Within DD-RSH-CAM, F on O's site in bixbyite In2O3 (Ia-3) is found to have a distance from the F atom to its nearest neighbour, In (charge +1) of 2.23 Å and a displacement of the F atom from the lattice site (charge +1) of 0.10 Å.
Fluorine at the antimony position in zinc-blende InSb was studied in DD-RSH-CAM, where its distance from the F atom to its nearest neighbour, In (charge +2) equals 2.21 Å, its displacement of the F atom from the lattice site (charge +2) equals 1.04 Å, its distance from the F atom to its nearest neighbour, In (charge 0) equals 2.21 Å and its displacement of the F atom from the lattice site (charge 0) equals 1.27 Å.